DFT results

Cs4CdNi3F12 (space group R-3m), +3.6% biaxial strain in the (0001) plane | WC | largest atomic spin magnetic moment: 1.647 Bohr magnetons
Bi₂ZrCd (space group #166) | PBE | DOS within ~0.2 eV of E_F: 0.470 states/eV per atom | Fermi-surface average of v_F: 6.322 10⁵ m/s
ordered Cd₀.₅Mg₀.₅Te (space group #156) | PBEsol | average electron effective mass: 0.11 m_0
ordered MoS₀.₅Se₁.₅, 2D sheet, +2.25% equibiaxial in-plane strain | GFN1-xTB (tight binding) | lowest optical phonon frequency at Γ (imaginary shown as negative): 88.25 1/cm
GeSb2S2Te2 (space group Cm) | r²SCAN | lattice constant a: 13.46 Å | lattice parameter b: 5.855 Å | lattice parameter c: 11.99 Å | density: 4.905 g/cm3 | average distance from each atom to its closest neighbor: 2.554 Å | β angle of the conventional unit cell: 114.4 deg
TaMo3S8 (space group Imm2), +1% uniaxial strain along [010], other dimensions held | GFN1-xTB (tight binding) | DOS within ~0.4 eV of E_F: 0.320 states/eV per atom
ZnCd₃SSe₃ (space group #160) | LDA (remark: doubtful: it includes the strain energy of another functional's geometry) | heat of formation: -0.57 eV per atom
FeZnO₂ (space group #123) | PBEsol | net magnetic moment μ: 0.77 Bohr magnetons per atom
lead zirconate (PbZrO₃) (space group #99) | LDA | heat of formation: -2.76 eV per atom
HfSrBaGeO₆ (space group #216) | SCAN (remark: doubtful) | hole effective mass (harmonic mean over directions): 1.179 m_0
ordered MoS₁.₅Se₀.₅ (space group #11), +2.4% (001) biaxial strain | HSE06@PBE | calculated direct band gap: 1.746 eV
CdSn5Se6 (space group Cmm2) | LDA | heat of formation: -0.24 eV per atom
NaAg₃Cl₂Br₂ (space group #166), under 1 GPa pressure | PBE | lattice constant a: 4.045 Å | lattice parameter c: 39.15 Å | density: 5.184 g/cm3 | average distance from each atom to its closest neighbor: 2.837 Å | Na-site bond length averaged over the 6 nearest neighbours: 2.821 Å
ScKO₂ (space group #166), +1.6% (0001) biaxial strain | MACE-MPA-0 (machine-learned potential) | lowest optical phonon frequency at Γ (imaginary shown as negative): 111.3 1/cm
Sn5Cd3O8 (space group Cm), +2.4% biaxial strain in the (001) plane, other dimensions held | rVV10 | energy relative to the unstrained structure: 8.294 meV atom⁻¹ | average in-plane stress (σ_xx + σ_yy)/2 (tensile > 0): 2.847 GPa
Si₃N₂O₃ (space group #36) | PBEsol | atomic volume: 9.1 Å3/atom